[TASK] CsMnBiCl6 (space group P312), neutral vacancy on the Cl sublattice (V_Cl), supercell size: 27 atoms (remark: doubtful: the run may have ended in a false, metastable or unconverged electronic or spin state): net spin moment of the cell = 16 μB